DFT results

r²SCAN predicts that germanium replacing silicon paired with carbon replacing silicon in beta-silicon nitride (charge -2, C1 symmetry, local vibrational mode: the 2nd highest of 2 found about its light atoms, mostly of atoms other than the defect's C, in a phonon gap) (remark: further local modes may be missing; may lie within the host's longitudinal optical band) has a normalized kinetic energy distribution (KED) weight in the mode for a neighboring N atom 1.51 Å away from the defect's C of 0.28, a squared amplitude of the normalized mass-weighted eigenvector on a Si atom 1.94 Å from the defect C of 0.17, a mode KE fraction on one nearby N of 0.12, a mode KE fraction on one nearby Si of 0.11 and a normalized kinetic energy distribution (KED) weight in the mode for a neighboring N atom 1.50 Å away from the defect's C of 0.04.

r²SCAN gives interstitial H next to interstitial H in wurtzite ZnO in P63mc (charge 0, C3v symmetry, local vibrational mode: the 3rd highest of 3, mainly a rattling of the whole H2 molecule) a KE(H)/KE(mode) for one of the defect's two H atoms of 0.41, a fractional contribution to the mode's kinetic energy from the defect's other hydrogen atom of 0.40 and a polar angle θ of the displacement relative to c (one H of the two in the defect) of 1 degrees.

r²SCAN gives a nitrogen interstitial defect in monoclinic zirconium dioxide (charge +2, C1 symmetry, local vibrational mode: the highest of 2) a kinetic energy distribution (KED) fraction for the N atom in the defect of 0.63, a normalized kinetic energy distribution (KED) weight in the mode for a neighboring O atom 1.36 Å away from the defect's N of 0.22 and a normalized kinetic energy distribution (KED) weight in the mode for a neighboring O atom 1.37 Å away from the defect's N of 0.14.

r²SCAN predicts that interstitial F next to interstitial H in wurtzite GaN in P63mc (charge 0, Cs symmetry, local vibrational mode: the 4th highest of 8) (remark: may lie within the host's longitudinal optical band) has a normalized kinetic energy distribution (KED) weight in the mode for a neighboring N atom 1.01 Å away from the defect's H of 0.63, a kinetic energy distribution (KED) fraction for the H atom in the defect of 0.08, a fraction of the mode's kinetic energy on an N atom 2.42 Å from the defect's F (larger fraction of 2 such atoms) of 0.06, a kinetic energy distribution (KED) fraction for the F atom in the defect of 0.06 and a proportion of the vibrational mode's kinetic energy carried by an N neighbour 2.42 Å away from the F of the defect (lesser share of 2 such neighbours) of 0.05.

r²SCAN gives a vacant zirconium site paired with silicon replacing hafnium in ordered Hf$_{0.5}$Zr$_{0.5}$O$_{2}$ in Pc (polar orthorhombic phase, Hf and Zr in alternate (001) planes, charge -4, C1 symmetry, local vibrational mode: the 2nd highest of 4, mainly a stretch of O-Si) a normalized kinetic energy distribution (KED) weight in the mode for a neighboring O atom 1.63 Å away from the defect's Si of 0.52, a kinetic energy distribution (KED) fraction for the Si atom in the defect of 0.33, a normalized kinetic energy distribution (KED) weight in the mode for a neighboring O atom 1.58 Å away from the defect's Si of 0.06 and a normalized kinetic energy distribution (KED) weight in the mode for a neighboring O atom 1.68 Å away from the defect's Si of 0.03.

r²SCAN gives a hydrogen interstitial defect paired with a vacant silicon site in low quartz (silica) (charge +1, C1 symmetry, local vibrational mode: the highest of 3 found about its light atoms, mainly a stretch of O-H) (remark: further local modes may be missing; may depend on the cell's size and k-points) a kinetic energy distribution (KED) fraction for the H atom in the defect of 0.94, a normalized kinetic energy distribution (KED) weight in the mode for a neighboring O atom 0.96 Å away from the defect's H of 0.06 and a tilt of the defect H atom's oscillation direction away from the c-axis of 27 degrees.

r²SCAN gives a nitrogen interstitial defect paired with carbon on a lattice site in Si (silicon) (charge 0, C1 symmetry, local vibrational mode: the 4th highest of 5) a kinetic energy distribution (KED) fraction for the C atom in the defect of 0.78, a squared amplitude of the normalized mass-weighted eigenvector on a Si atom 1.98 Å from the defect C of 0.11, a squared amplitude of the normalized mass-weighted eigenvector on a Si atom 2.02 Å from the defect C of 0.04, a squared amplitude of the normalized mass-weighted eigenvector on a Si atom 2.00 Å from the defect C of 0.02, a squared amplitude of the normalized mass-weighted eigenvector on a Si atom 1.73 Å from the defect N of 0.02 and an angle between ⟨110⟩ and the displacement of the defect C atom of 10 degrees.

r²SCAN gives a hydrogen interstitial defect paired with zirconium replacing aluminum in alpha-aluminum oxide in R$\bar{3}$c (charge -1, C3 symmetry, local vibrational mode: the 2nd highest of 2, 2-fold degenerate) a kinetic energy distribution (KED) fraction for the H atom in the defect of 0.93.

r²SCAN gives yttrium replacing hafnium paired with carbon replacing oxygen in monoclinic hafnia in P2$_{1}$/c (charge 0, at a 3-fold site of O, C1 symmetry, local vibrational mode: the only one) a kinetic energy distribution (KED) fraction for the C atom in the defect of 0.72 and a normalized kinetic energy distribution (KED) weight in the mode for a neighboring O atom 1.48 Å away from the defect's C of 0.21.

r²SCAN gives an oxygen interstitial paired with aluminum replacing zinc in InGaZnO$_{4}$ (IGZO) in P2/m (Ga and Zn ordered in rows, charge +1, C1 symmetry, local vibrational mode: the 3rd highest of 4) (remark: may lie within the host's longitudinal optical band) a kinetic energy distribution (KED) fraction for the Al atom in the defect of 0.07.

r²SCAN gives a hydrogen interstitial defect paired with indium replacing gallium in monoclinic gallium(III) oxide (charge +1, at a 6-fold site of Ga, C1 symmetry, local vibrational mode: the 2nd highest of 3, a bend or wag of H across its bond to O) a kinetic energy distribution (KED) fraction for the H atom in the defect of 0.96 and a normalized kinetic energy distribution (KED) weight in the mode for a neighboring O atom 1.00 Å away from the defect's H of 0.03.

r²SCAN predicts that an oxygen interstitial defect paired with a carbon interstitial in 4H-silicon carbide (4H polytype, charge +2, Cs symmetry, local vibrational mode: the 3rd highest of 6 found about its light atoms) (remark: further local modes may be missing) has a kinetic energy distribution (KED) fraction for the O atom in the defect of 0.68, a fraction of the mode's kinetic energy on one C atom 1.43 Å from the defect C atom of 0.10, a squared amplitude of the normalized mass-weighted eigenvector on a Si atom 1.67 Å from the defect O of 0.06, a kinetic energy distribution (KED) fraction for the C atom in the defect of 0.04, a fraction of the mode's kinetic energy on one C atom 1.39 Å from the defect C atom of 0.03 and a tilt of the defect O atom's oscillation direction away from the c-axis of 8 degrees.

r²SCAN gives a hydrogen interstitial defect in GaAs (gallium arsenide) (charge -1, C3v symmetry, local vibrational mode: the 2nd highest of 2, a bend or wag of H across its bond to Ga, 2-fold degenerate) a kinetic energy distribution (KED) fraction for the H atom in the defect of 0.99.

r²SCAN predicts that phosphorus on a lattice site paired with nitrogen on a lattice site in Ge (germanium) (at the measured lattice, charge 0, C3v symmetry, local vibrational mode: the highest of 3, 2-fold degenerate) has a kinetic energy distribution (KED) fraction for the N atom in the defect of 0.92, a maximum kinetic energy distribution (KED) fraction among the 3 germanium atoms 1.94 Å from the defect's nitrogen of 0.03, a 2nd highest kinetic energy distribution (KED) fraction among the 3 germanium atoms 1.94 Å from the defect's nitrogen of 0.03 and a fraction of the mode's kinetic energy on a Ge atom 1.94 Å from the defect's N atom (3rd largest fraction among 3 such atoms) of 0.03.

r²SCAN gives a hydrogen interstitial defect paired with carbon replacing oxygen in c-indium(III) oxide (charge -1, C1 symmetry, local vibrational mode: the highest of 4, mainly a stretch of C-H) a kinetic energy distribution (KED) fraction for the H atom in the defect of 0.93, a kinetic energy distribution (KED) fraction for the C atom in the defect of 0.07 and an angle between ⟨111⟩ and the displacement of the defect H atom of 3 degrees.

r²SCAN predicts that a hydrogen interstitial defect paired with a hydrogen interstitial defect in 2H-tungsten diselenide in P6$_{3}$/mmc (2H polytype, at the measured lattice, charge 0, Ci but nearly C2h symmetry, local vibrational mode: the 4th highest of 5, mainly a rattling of the whole H2 molecule) has a KE(H)/KE(mode) for one of the defect's two H atoms of 0.49, a fractional contribution to the mode's kinetic energy from the defect's other hydrogen atom of 0.48 and a polar angle θ of the displacement relative to c (one H of the two in the defect) of 90 degrees.

r²SCAN gives Zn on Al's site next to interstitial H in wurtzite AlN in P63mc (charge 0, C3v symmetry, local vibrational mode: the only one, mainly a stretch of N-H) a kinetic energy distribution (KED) fraction for the H atom in the defect of 0.95, a normalized kinetic energy distribution (KED) weight in the mode for a neighboring N atom 1.01 Å away from the defect's H of 0.05 and a tilt of the defect H atom's oscillation direction away from the c-axis of 0 degrees.

r²SCAN predicts that a boron interstitial defect in cubic diamond (carbon) (charge +1, Cs but nearly C2v symmetry, local vibrational mode: the 2nd highest of 2) (remark: the structure may be metastable in r2SCAN) has a kinetic energy distribution (KED) fraction for the B atom in the defect of 0.43, a squared amplitude of the normalized mass-weighted eigenvector on a C atom 1.44 Å from the defect B of 0.35, a squared amplitude of the normalized mass-weighted eigenvector on a C atom 1.47 Å from the defect B of 0.16, a squared amplitude of the normalized mass-weighted eigenvector on a C atom 1.32 Å from the defect B of 0.02 and an angle between ⟨110⟩ and the displacement of the defect B atom of 6 degrees.

r²SCAN gives a hydrogen interstitial defect in zinc-blende Si$_{0.5}$Ge$_{0.5}$ (an ordered alloy, charge -1, C3v symmetry, local vibrational mode: the highest of 3, mainly a stretch of Si-H) a kinetic energy distribution (KED) fraction for the H atom in the defect of 0.98 and an angle between ⟨111⟩ and the displacement of the defect H atom of 0 degrees.